- C49-TiSi₂(131)/Si(111):As_Si, interface site, sheet concentration of 1.3×10¹⁴ atoms/cm²: r2SCAN meta-GGA (remark: an idealized interface; this method failed its lab check) shift of the electron barrier (doped less clean) -0.17 eV
- TiSi(001)/Si(111) junction with Y replacing Ti at the interface, sheet concentration of 1.95×10¹⁴ atoms/cm²: HSE06 hybrid DFT (remark: an idealized interface; the same calculation in r2SCAN failed its lab check) shift of the electron barrier (doped less clean) 0.10 eV
- NiSi(100)/Si(111) junction with Ti replacing Ni at the interface, sheet concentration of 0.65×10¹⁴ atoms/cm²: r2SCAN meta-GGA (remark: another sort of site lies lower; an idealized interface; this method failed its lab check) shift of the electron barrier (doped less clean) 0.02 eV
- B in place of Si at the interface of ScSi(010) on Si(001), 1.69×10¹⁴ per cm²: HSE06 hybrid DFT (remark: another sort of site lies lower; a nearly equal site gives another shift; the Fermi level reaches a band edge; a lone dopant may differ; an idealized interface; the same calculation in r2SCAN failed its lab check) shift of the electron barrier (doped less clean) 0.13 eV
- NiSi(010)/Si(001) junction with Er replacing Ni at the interface, sheet concentration of 1.69×10¹⁴ atoms/cm²: HSE06 hybrid DFT (remark: another sort of site lies lower; a coarse k-mesh; a lone dopant may differ; an idealized interface; the same calculation in r2SCAN failed its lab check) shift of the electron barrier (doped less clean) -0.23 eV
- Se substituting for Ge at the TiGe₂(010)/Ge(001) interface, sheet concentration of 1.24×10¹⁴ atoms/cm²: HSE06 hybrid DFT (remark: an idealized interface; the same calculation in r2SCAN failed its lab check) shift of the electron barrier (doped less clean) 0.02 eV
- interfacial P occupying an Ge-or-Si site in the Ti₅Si₃(0001)/Si₀.₅Ge₀.₅(111) contact, sheet concentration of 0.63×10¹⁴ atoms/cm²: r2SCAN meta-GGA (remark: another sort of site lies lower; an idealized interface; this method failed its lab check) shift of the electron barrier (doped less clean) -0.01 eV
- NiGe(212)/Ge(001) junction with Pt replacing Ni at the interface, sheet concentration of 1.55×10¹⁴ atoms/cm²: HSE06 hybrid DFT (remark: a coarse k-mesh; an idealized interface; the same calculation in r2SCAN failed its lab check) shift of the electron barrier (doped less clean) -0.01 eV